DFT results

| Compound | Case | Theory | Remark | Result |
|---|---|---|---|---|
| amorphous SiO$_2$ with a surface OH density of 4.1 nm⁻² | etch step (*O)3SiF + NH3(g) → (*O)2SiF(NH2) + *OH (NH3 breaking the Si-O back bond), at the Si that starts bonded to F at 1.58, O at 1.60, O at 1.61 and O at 1.63 Å, whose 1.61 Å bond breaks, 1.45 nm² cell | r2SCAN+rVV10 | one patch of a glass that a learned potential made; one site of one small amorphous model; the reference surface relaxed to a lower form; the surface is metastable, as it has a lower form | highest occupied level of the slab relative to the vacuum level before reaction -8.21 eV; E$_{LUMO}$ (slab, before reaction, vs. vacuum) -2.02 eV; change in the slab's outward dipole per simulation cell from the unreacted surface to the products before desorption 0.32 e Å |
| (2×1) Si(100) with one hydrogen atom chemisorbed on each atom of the surface dimers | etch step (*Si)2(*SiH)SiH + NF2(g) → (*Si)2(*SiH)Si• + NHF2(g) (NF2• taking H), 1.18 nm² cell | r2SCAN+rVV10 | its k-points omit Γ, so the gap may be too wide | highest occupied level of the slab relative to the vacuum level before reaction -5.25 eV; E$_{LUMO}$ (slab, before reaction, vs. vacuum) -3.56 eV; top of the slab's occupied states relative to vacuum at the end of the step, with any evolved gas removed -5.09 eV |